We ran HSE06 + SOC on Ag3SbO4 (P4_122) and found that its undoped conductivity over relaxation time (a, 600 K) is 0.00029 ×10¹⁸ per Ω m s, its undoped conductivity over relaxation time (a, 900 K) is 0.016 ×10¹⁸ per Ω m s, its undoped conductivity over relaxation time (c, 600 K) is 0.00032 ×10¹⁸ per Ω m s and its undoped conductivity over relaxation time (c, 900 K) is 0.017 ×10¹⁸ per Ω m s.

When HfTiS6 (Pm) is calculated with HSE06 + SOC, the undoped conductivity over relaxation time (best conducting, 900 K) is 0.0025 ×10¹⁸ per Ω m s, the undoped conductivity over relaxation time (second, 900 K) is 0.00092 ×10¹⁸ per Ω m s and the undoped conductivity over relaxation time (third, 900 K) is 6.2e-05 ×10¹⁸ per Ω m s.

When PdIn6Ga2O8 (Fm-3m) is calculated with r2SCAN + SOC (remark: The undoped crystal's own electrons and holes change the coefficient by 10 μV/K or more up to 10¹⁸ per cm³ at 900 K, and the second set's often at heavier doping and lower temperature too. Those values hang on the gap, and on giving electrons and holes the same relaxation time. r2SCAN usually makes a gap too narrow. HSE06 gives these bands a gap of 1.86 eV; The holes are so heavy that they may hop rather than move in bands, which the calculation assumes), the undoped conductivity over relaxation time (900 K) is 0.0094 ×10¹⁸ per Ω m s.

When BaAg2SiSe4 (I-42m) is calculated with HSE06 + SOC, the undoped conductivity over relaxation time (a, 600 K) is 2.2e-05 ×10¹⁸ per Ω m s, the undoped conductivity over relaxation time (a, 900 K) is 0.0020 ×10¹⁸ per Ω m s, the undoped conductivity over relaxation time (c, 600 K) is 1.2e-05 ×10¹⁸ per Ω m s and the undoped conductivity over relaxation time (c, 900 K) is 0.0011 ×10¹⁸ per Ω m s.

When ErCuPb (P6_3mc) is calculated with HSE06, the undoped conductivity over relaxation time (300 K) is 110 ×10¹⁸ per Ω m s, the undoped conductivity over relaxation time (600 K) is 110 ×10¹⁸ per Ω m s and the undoped conductivity over relaxation time (900 K) is 110 ×10¹⁸ per Ω m s.

We ran r2SCAN + SOC on Ag2BiScSe4 (P2/m) (remark: The undoped crystal's own electrons and holes change the coefficient by 10 μV/K or more up to 10¹⁸ per cm³ at 600 K and up to 10¹⁹ at 900 K, and the second set's often at heavier doping and lower temperature too. Those values hang on the gap, and on giving electrons and holes the same relaxation time. r2SCAN usually makes a gap too narrow. HSE06 gives these bands a gap of 0.70 eV) and found that its undoped conductivity over relaxation time (300 K) is 0.00011 ×10¹⁸ per Ω m s, its undoped conductivity over relaxation time (600 K) is 0.043 ×10¹⁸ per Ω m s and its undoped conductivity over relaxation time (900 K) is 0.47 ×10¹⁸ per Ω m s.

We ran r2SCAN + SOC on CdZnTeSe (Cc) and found that its undoped conductivity over relaxation time (best conducting, 600 K) is 3.4e-05 ×10¹⁸ per Ω m s, its undoped conductivity over relaxation time (best conducting, 900 K) is 0.0030 ×10¹⁸ per Ω m s, its undoped conductivity over relaxation time (second, 600 K) is 3e-05 ×10¹⁸ per Ω m s, its undoped conductivity over relaxation time (second, 900 K) is 0.0027 ×10¹⁸ per Ω m s, its undoped conductivity over relaxation time (third, 600 K) is 2.9e-05 ×10¹⁸ per Ω m s and its undoped conductivity over relaxation time (third, 900 K) is 0.0026 ×10¹⁸ per Ω m s.

We ran r2SCAN + SOC on IrAsS (Pca2_1) and found that its undoped conductivity over relaxation time (a, 900 K) is 0.00044 ×10¹⁸ per Ω m s, its undoped conductivity over relaxation time (b, 900 K) is 0.00046 ×10¹⁸ per Ω m s and its undoped conductivity over relaxation time (c, 900 K) is 0.00048 ×10¹⁸ per Ω m s.